DFT results

Q: What does r²SCAN+U+rVV10 give for BrCl$_7$V$_3$ (Cm)?
A: The V 3d orbital occupancy per atom is 3.5, the mean energy of the filled vanadium 3d states measured from the valence band edge is -2.36 eV, the Br 4p orbital occupancy per atom is 5.3, the mean energy of the filled bromine 4p states measured from the valence band edge is -3.73 eV, the Cl 3p orbital occupancy per atom is 5.4 and the mean energy of the filled chlorine 3p states measured from the valence band edge is -3.80 eV.

Q: What does r2SCAN give for Zr4Cu3 (I4/mmm)?
A: The Zr 4d orbital occupancy per atom is 3.2, the zirconium 4d band centre (filled states only, Fermi level at zero) is -1.67 eV, the Cu 3d orbital occupancy per atom is 9.7 and the copper 3d band centre (filled states only, Fermi level at zero) is -3.39 eV.

Task: estimate the r2SCAN result for NiPt$_4$V (Cmmm).
Answer: V 3d orbital occupancy per atom 3.8, vanadium 3d band centre (filled states only, Fermi level at zero) -2.98 eV, Ni 3d orbital occupancy per atom 8.7, nickel 3d band centre (filled states only, Fermi level at zero) -2.21 eV, Pt 5d orbital occupancy per atom 8.9 and platinum 5d band centre (filled states only, Fermi level at zero) -3.86 eV

Task: estimate the r²SCAN+U+rVV10 result for Cl$_5$CoCuK (C2/c).
Answer: Cl 3p orbital occupancy per atom 5.6 and mean energy of the filled chlorine 3p states measured from the valence band edge -2.22 eV